Computed values

amorphous InGaZnO4, Zn atom (bonded to 4 O; 3.75 Å from the defect) at an O vacancy holding one H (charge -1; as H on metal; the missing O was bonded to 2 Ga and 1 Zn; nearest metals Zn at 1.6 Å, Ga at 1.8 Å, Ga at 1.9 Å, Zn at 3.2 Å and In at 3.3 Å) by r²SCAN (remark: such values missed their lab check; a learned potential made the glass; it may ionize in a larger cell; metals trap two of the electrons, and in HSE06 such forms are almost never as stable as charge +1) → nuclear quadrupole coupling constant C_Q of ⁶⁷Zn 34.2 MHz, asymmetry parameter η of the electric field gradient tensor 0.72